{"compound": "bare Ru(0001) versus methylated amorphous SiO2 (a model of SiOCH), with 2.8 Si-CH3 and 1.4 OH per nm²", "system": "initial uptake of bis(ethylcyclopentadienyl)ruthenium after the inhibitor benzotriazole (100 Pa; a full layer wherever it stays), precursor partial pressure 10 Pa", "method": "transition-state theory on rev-vdW-DF2//r2SCAN+rVV10 (no better than guessing on published processes)", "remark": "this method missed its lab check on sticking probabilities; first steps on ideal surfaces, not a film's selectivity; one patch of a glass that a learned potential made; the limits are for a further step that takes 1 s or no time; the slab may have a lower form; this approach missed its lab check on selectivity; uptake on Ru(0001) may be too high; uptake on SiOCH may be too high", "log10 uptake-rate ratio, Ru(0001) over SiOCH, at 150 °C (lower bound)": 19.0, "log10(uptake rate on Ru(0001) / uptake rate on SiOCH) at 150 °C, upper limit": 22.0}